{"compound": "IrCo2NiGa4(10-10) surface", "space_group": "R-3m, rhombohedral", "system": "3.6 Å thick film", "method": "r2SCAN+rVV10", "remark": "doubtful: it includes the strain energy of another functional's geometry", "surface energy [J/m²]": 1.9}